{"formula": "Sc₂Pd₂CuAu", "sg": "Amm2", "case": "at the lattice parameters of Sc₂Pd₂AgAu", "xc": "HSE12s", "calculated electronic band gap [eV]": 0.00}